First-principles data

[LDA] La2Pd2In (P4/mbm): density of states within about 0.4 eV of the Fermi level = 0.675 states/eV per atom
[r2SCAN] WIr (P4/mmm), (110) surface, 11.7 Å film: mean distance to the nearest neighbour = 2.683 Å, distance between the film's outermost nuclei = 9.565 Å, shortest distance between two atoms = 2.646 Å
[PET-OMat-S (machine-learned potential)] Zr2Nb2CN (P4mm): shear modulus (Hill average) = 85.49 GPa, Young's modulus (Hill average) = 219.8 GPa, elastic constant C11 = 291.8 GPa, elastic constant C12 = 129.9 GPa, elastic constant C13 = 106.0 GPa, elastic constant C33 = 271.8 GPa
[optPBE-vdW] Hf2TiTe6 (P-3m1), neutral vacant Te site (Va_Te) (site 2 of 3), 36-atom cell: density of states within about 0.4 eV of the Fermi level = 0.450 states/eV per atom
[PBEsol] Cr2Co3Ni3 (Fmmm) (remark: doubtful): Poisson's ratio (Hill average) = 0.249, longitudinal speed of sound in a polycrystal = 6.781 km/s, transverse speed of sound in a polycrystal = 3.919 km/s, elastic Debye temperature = 591.7 K
[r2SCAN] Mg2Sc3Cu (P4/mmm), Li atom occupying a Mg lattice site (Li_Mg), 1 in 8: lattice constant a = 3.282 Å, lattice constant c = 11.82 Å, mean distance from the doped site to its 12 nearest neighbours = 3.213 Å, change in volume per atom = -0.729 %
[PET-OMat-S (machine-learned potential)] Mg4Ag5Zn (P4/mmm) (remark: without LO-TO splitting): highest zone-center phonon frequency = 232 cm-1
[r2SCAN] D0c Pt3Al, Pd atom occupying an Al lattice site (Pd_Al), 1 in 8: substitution energy = 3.53 eV